First-principles data

Formula, Symmetry, Method, Result
monoclinic Y5UN6, "C2/m, #12", DFT-r2SCAN, mean atomic volume 14.5 Å3/atom
orthorhombic TmSI, "Pmmn, #59", r²SCAN+rVV10, E_f -2.07 eV/atom
monoclinic CsKTlCl3, "P21/m, #11", r²SCAN+rVV10, splitting of the top two valence bands 0.00 eV
trigonal LiMgCrF6, "P-31c, #163", r²SCAN+U, Bader partial charge averaged over Li sites 0.92 e; Bader partial charge averaged over Mg sites 1.81 e; Bader partial charge averaged over Cr sites 2.06 e; Bader partial charge averaged over F sites -0.80 e
cubic Cu3MgMn4O12, "Im-3, #204", r²SCAN+U, Cu 3d orbital occupancy per atom 9.2; band center ε_3d − E_VBM of occupied Cu states -3.44 eV; Mn 3d orbital occupancy per atom 4.8; band center ε_3d − E_VBM of occupied Mn states -4.49 eV; O 2p orbital occupancy per atom 5.0; band center ε_2p − E_VBM of occupied O states -3.47 eV
hexagonal CrVSe4, "P-6m2, #187", r²SCAN+rVV10, shear modulus 23.7 GPa; Young's modulus 59.4 GPa; Poisson's ratio σ 0.26; D_calc 5.67 g/cc; bulk modulus under hydrostatic loading 32.8 GPa; universal anisotropy index (5G_V/GR + KV/KR − 6) 3.7
triclinic CsCa(N3)3·H2O, "P-1, #2", DFT-r2SCAN, nearest-neighbour bond length d(O–H) 0.98 Å; N–N nearest-neighbor distance 1.16 Å; nearest-neighbour bond length d(Ca–O) 2.38 Å; nearest-neighbour bond length d(Cs–N) 3.22 Å
tetragonal ScZrIn2, "P4/mmm, #123", DFT-r2SCAN, absorption cross section per unit volume of a small sphere in water from 400 to 700 nm 13 μm²/μm³; absorption cross section per unit volume of a small sphere in water from 700 to 1350 nm 7.1 μm²/μm³
trigonal PbBiO2F, "P3m1, #156", DFT-HSE06, calculated smallest direct gap 3.53 eV; calculated Eg (with SOC) 2.96 eV; calculated direct band gap with SOC 3.35 eV
rhombohedral Na8SnSi6O18, "R-3m, #166", DFT-r2SCAN, electron eff. mass (ab plane) 0.49 m_0; c-axis electron effective mass 0.54 m_0
tetragonal K3ReH8, "I-42m, #121", DFT-r2SCAN, splitting of the top two valence bands 2.69 eV
Sc5HfIr6, Immm, DFT-r2SCAN, calculated Eg (with SOC) 0.00 eV
cubic Y12Ni6Sn, "Im-3, #204", DFT-r2SCAN, net magnetic moment μ 0.09 μB/atom
monoclinic Rb5Tc2O6, "C2/c, #15", DFT-r2SCAN, magnetisation μ0M 0.042 T
cubic BaPdSi, "P213, #198", DFT-r2SCAN, Ba 5d PDOS at EF (states/eV/Ba atom) 0.22; Pd 4d PDOS at EF (states/eV/Pd atom) 0.097; Si 3p PDOS at EF (states/eV/Si atom) 0.28
orthorhombic Ba3Pd2Sn2, "Pbcm, #57", DFT-r2SCAN, mean atomic volume 31.1 Å3/atom